First-principles data

## Ti4In2C (space group No. 141)
r²SCAN results
V/N: 16 Å³ per atom

## BiMnSe3 (space group No. 11)
r2SCAN+rVV10 results
V/N: 25 Å³ per atom

## Cs2Na2NpSe4 (space group C2/m)
r2SCAN+rVV10 results
V/N: 32 Å³ per atom

## NbVMo (space group No. 74)
r²SCAN results
V/N: 16 Å³ per atom

## Co4Rh (space group No. 87)
r²SCAN results
V/N: 12 Å³ per atom

## scandium diiodide (space group No. 186)
r2SCAN+rVV10 results
V/N: 33 Å³ per atom

## Ba3GdLuS6 (space group R-3c)
r2SCAN+rVV10 results
V/N: 27 Å³ per atom

## MnCr2GeS6 (space group No. 146)
r²SCAN results
V/N: 18 Å³ per atom

## ZrMo2Mn9 (space group Cm)
r²SCAN results
V/N: 14 Å³ per atom

## CuTiSn2S5 (space group No. 36)
r2SCAN+rVV10 results
V/N: 20 Å³ per atom

## Sr3Al2Ge4 (space group C2/m)
r²SCAN results
V/N: 25 Å³ per atom

## Ti6Fe5Cu (space group No. 71)
r²SCAN results
V/N: 14 Å³ per atom

## Sc12PdIn3 (space group P4/mmm)
r²SCAN results
V/N: 23 Å³ per atom

## Sc6Ni2Pd (space group No. 71)
r²SCAN results
V/N: 19 Å³ per atom

## Ca2Rh4PtB4 (space group No. 69)
r²SCAN results
V/N: 14 Å³ per atom

## Mg14ZnNiO16 (space group No. 47)
r2SCAN+U results
V/N: 9 Å³ per atom

## Cu2Mn3V(PO4)6 (space group No. 1)
r2SCAN+U results
V/N: 12 Å³ per atom

## Tb3MnB7 (space group No. 63)
r²SCAN results
V/N: 12 Å³ per atom

## Li3CePu2Se6 (space group C2/m)
r²SCAN results
V/N: 25 Å³ per atom

## TiTeSe4 (space group C2/m)
r2SCAN+rVV10 results
V/N: 25 Å³ per atom

## Ca6Bi3O2 (space group No. 139)
r2SCAN+rVV10 results
V/N: 26 Å³ per atom

## Fr2PtSe2 (space group No. 71)
r2SCAN+rVV10 results
V/N: 33 Å³ per atom

## CsPb2InCl8 (space group No. 2)
r2SCAN+rVV10 results
V/N: 29 Å³ per atom

## KYB12 (space group No. 225)
r²SCAN results
V/N: 10 Å³ per atom